Computed values

Ba₂RhZn in P6₃/mmc by r2SCAN+rVV10 (remark: the magnetic order is undecided) → magnetization M 0.14 μB/atom
LaCu₃Zn₂ in Cmcm by r2SCAN → magnetization M 0.00 μB/atom